monoclinic NbAs₂ (10-1) deposited on tetragonal Cu₂CdGeSe₄ (103) was studied in r²SCAN+rVV10 with HSE06 band edges (remark: this method failed a lab check: a barrier's change between two metals on one substrate), where its n-type SBH equals 0.367 eV and its p-type SBH equals 0.461 eV.